* C2H12B2N2 (P2_1/c): LDA computed minimum vertical band gap 5.972 eV